First-principles data

Crystal & Symmetry & Theory & Average Be-site bond length (6 nearest neighbors) [Å] \\
\hline
BeSe₂ & #12 & GGA-PBEsol & 2.416 \\
BeCuF₄ & #14 & HSE06 hybrid DFT & 1.814 \\
Pb₄Be₂S₃Se₃ & #12 & r2SCAN meta-GGA & 2.573 \\